1. XeF2 adsorbed on H-terminated Si(110), with one H on each top Si atom, molecular adsorption, coverage 0.80 nm⁻²: ωB97M-V//r²SCAN+rVV10 (remark: not checked against measurements; at best metastable, as a reacted form is lower in r2SCAN+rVV10) adsorption energy E_ads (negative = exothermic) -0.25 eV